With r2SCAN+rVV10, we obtain for an isolated slab with 6 metal-atom layers built from bulk ferroelectric Pca21 Hf₀.₅Zr₀.₅O₂ in the (101) orientation (polar axis c, Hf and Zr in alternate planes, with 3 H2O taken up on each face and 1 × (H⁺ taken off on the positive face and H⁺ added on the negative face) per 37 Å² cell) (remark: not checked against measurements; sensitive to the arrangement of H) a vacuum level at the polarization's positive face minus that at its negative face of 1.25 eV and a change in ionisation energy from the bare film (from the bulk band edge, mean of both faces) of -0.83 eV.